DFT (PBEsol) run on CrAl in Pm3̄m (remark: not the ground state) finished: DOS near E_F (about ±0.2 eV) = 0.530 states/eV per atom, ⟨v_F⟩ = 3.778 10⁵ m/s, spin polarisation near the Fermi level = -23.10 %, arithmetic mean of the Voigt and Reuss shear moduli = 97.62 GPa, VRH-averaged elastic modulus E = 237.5 GPa, C11 = 221.4 GPa
HSE06 hybrid DFT run on BaCuTe₂ in P4/nmm, -0.5% biaxial strain parallel to (001) finished: DOS near E_F (about ±0.2 eV) = 0.156 states/eV per atom
WC run on TiNbRu₃Al₃ in Pmm2 finished: DOS near E_F (about ±0.2 eV) = 0.730 states/eV per atom
r2SCAN meta-GGA run on W₅Ta in P4/mmm, -2% biaxial strain parallel to (001) finished: DOS near E_F (about ±0.2 eV) = 0.362 states/eV per atom, E_strain = 22.77 meV per atom, avg. in-plane stress (+ = tension) = -11.63 GPa